First-principles data

Task: estimate the r²SCAN+SOC result for SSe₃Tl₃V (R3m, rhombohedral).
Answer: excess enthalpy over a mechanical mixture of I-43m Tl₃VS₄ and I-43m Tl₃VSe₄ -1.141 meV per atom